Simulation summary

orthorhombic ZnMgO2 [Pmc2_1], neutral V(Mg) defect (site 1 of 2), 32 atoms per supercell by r²SCAN → M_tot per cell 2 Bohr magnetons, largest atomic spin magnetic moment 0.473 Bohr magnetons